First-principles data

orthorhombic Zn25Fe2Se27 (#44), closely spaced dopants by r2SCAN+rVV10 (remark: doubtful: it includes the strain energy of another functional's geometry) → pair interaction energy (negative = attractive) -0.326 eV
triclinic Zr6Si2O15F (#1), middle dopant–dopant configuration by optB88-vdW (remark: doubtful: it includes the strain energy of another functional's geometry) → pair interaction energy (negative = attractive) 0.032 eV
monoclinic ordered Ge1.5Si15.5Ga (#8), closely spaced dopants by GFN1-xTB (tight binding) → pair interaction energy (negative = attractive) -0.204 eV
triclinic LuGaB2O5N (#1), dopants far apart by vdW-DF-C09 (remark: doubtful: it includes the strain energy of another functional's geometry) → pair interaction energy (negative = attractive) -0.022 eV
SrMo6PS7 (R-3), far pair by r2SCAN+D3(BJ)+SOC (remark: doubtful: it includes the strain energy of another functional's geometry) → pair interaction energy (negative = attractive) -0.135 eV
monoclinic V8CdIr7 (#12), dopants far apart by HSE06 (remark: doubtful: it includes the strain energy of another functional's geometry) → pair interaction energy (negative = attractive) 0.784 eV
triclinic In7GaGeP7 (#1), closely spaced dopants by PBEsol → pair interaction energy (negative = attractive) -0.388 eV
triclinic AlFe9Si6 (#1), middle dopant–dopant configuration by HSE06 (remark: doubtful: it includes the strain energy of another functional's geometry) → pair interaction energy (negative = attractive) 0.724 eV
Mg5PbNb2Ir8 (P4/mmm), far pair by PBEsol (remark: doubtful) → pair interaction energy (negative = attractive) 0.695 eV
cubic TiCo7Al8 (#227), dopants far apart by r²SCAN (remark: doubtful: the reference from which the result counts may be unsound) → pair interaction energy (negative = attractive) 0.861 eV
triclinic Y6Sc6ON11 (#2), closely spaced dopants by r²SCAN → pair interaction energy (negative = attractive) 0.283 eV
triclinic ordered Cd1.5Zn6.5AuSe6Te3 (#1), closely spaced dopants by r2SCAN+rVV10+SOC (remark: doubtful: it includes the strain energy of another functional's geometry) → pair interaction energy (negative = attractive) -0.782 eV
triclinic Ca4LaY3Te7S (#1), closely spaced dopants by PET-OMAD-S (machine-learned potential) → pair interaction energy (negative = attractive) -0.031 eV
triclinic Mg2Hg3Zn2SbTe6 (#1), dopants far apart by HSE06 (remark: doubtful: it includes the strain energy of another functional's geometry) → pair interaction energy (negative = attractive) 0.376 eV
monoclinic BeZn8Te9 (#8), closely spaced dopants by PET-MAD-S 1.6+D3(BJ) (machine-learned potential) → pair interaction energy (negative = attractive) 0.013 eV
monoclinic Ba4Mg2AsO5 (#5), closely spaced dopants by LDA (remark: doubtful: it includes the strain energy of another functional's geometry) → pair interaction energy (negative = attractive) -3.755 eV